DFT results

crystal; space group; case; functional; remark; calculated band gap [eV]; lab value
rhombohedral Sr2NiCu; R3m, No. 160; -; HSE06 hybrid DFT; -; 0.0; -
hexagonal Rn; P6_3/mmc, No. 194; at 3 GPa; rVV10; -; 4.3; -
chalcopyrite CuGaSe2; -; -; PBE0; -; 2.0; band gap 1.67 eV (chalcopyrite, direct)
Sr2PbO4-type Cd2SnO4; -; -2.4% biaxial strain in the (100) plane; evGW@r2SCAN; -; 2.2; -
orthorhombic ordered PdSi0.25Ge0.75; Pmm2, No. 25; -; HSE06 hybrid DFT; -; 0.0; -
tetragonal CuAgCoBr4; I-4, No. 82; -1.5% uniaxial strain along [110]; r2SCAN+rVV10; -; 1.1; -
TaNb4CN4; P3m1; -; DFT (PBEsol); -; 0.0; -
orthorhombic Hf2SnTiO8; Cmm2, No. 35; -; HSE06 hybrid DFT; -; 4.1; -
tetragonal Mo2Ag2Cu; I4mm, No. 107; at 4 GPa; HSE06 hybrid DFT; -; 0.0; -
orthorhombic TaNb2N5; Cmc2_1, No. 36; -; HLE16; -; 0.9; -
cubic YZrPtPd; F-43m, No. 216; -; BLYP; -; 0.0; -
orthorhombic HfPdGe; Pnma, No. 62; on the lattice of HfPdSi; DFT-LDA; -; 0.0; -
anatase-type ZrO2; I4_1/amd, No. 141; -; HSE06 hybrid DFT; -; 5.5; ZrO2 (phase not stated): band gap 5.8 eV
triclinic AuAsS2; P-1, No. 2; -; evGW0@r2SCAN; -; 1.2; -
CsLiMgO2; C2/m; -; HSE06 hybrid DFT; -; 5.0; -
monoclinic CaAlSnGe2; Cm, No. 8; -; HSE06 hybrid DFT; -; 0.0; -
LuOI; P4/nmm; on the lattice of LaOI; HSE06+D3(BJ); -; 4.0; -
trigonal RbPtO6Cl; P312, No. 149; +1% uniaxial strain along [0001], other dimensions held; AM05; -; 1.7; -
cubic RuCuTi2; Fm-3m, No. 225; -; DFT-LDA; -; 0.0; -
AuInSTe; Cc; -; r2SCAN+SOC; -; 1.9; -
Zr2TaNbO8F2; P2; +0.75% biaxial strain in the (001) plane; DD-RSH-CAM; -; 6.3; -
NiAs-type MgSe; P6_3/mmc, No. 194; -; DD-PBE0; -; 3.5; MgSe (zinc blende, F-43m): band gap 4.05 eV (300 K)
monoclinic TiF2Cl2; P2/c, No. 13; at 4.5 GPa; HSE12; -; 4.2; -
AuC2N3; Cmcm; -; HSE06+D3; -; 3.7; -
monoclinic BiSb3Se4Te2; Pm, No. 6; -; rev-vdW-DF2; -; 0.2; -
trigonal SrMgCu2Ge2; P-3m1, No. 164; on the lattice of SrMgZn2Ge2; SCAN; -; 0.0; -
MgAg2SiTe4; I-42m; -3% biaxial strain in the (100) plane, other dimensions held; HSE06 hybrid DFT; -; 1.5; -
tetragonal AgCu2AsTe4; I-42m, No. 121; -1.6% biaxial strain in the (001) plane; optB88-vdW; -; 0.0; -
orthorhombic Al4ZrSiO10; Amm2, No. 38; -; MN15-L; -; 5.2; -
Sc2Co3Ga; R-3m; +0.5% uniaxial strain along [1-100]; TASK; -; 0.0; -
rhombohedral RuCuBi2O6; R3, No. 146; at 6 GPa; DFT-LDA; not the ground state; 0.0; -
monoclinic ZrHf2TaN4; P2/m, No. 10; on the lattice of ZrTi2TaN4; HSE06 hybrid DFT; -; 0.0; -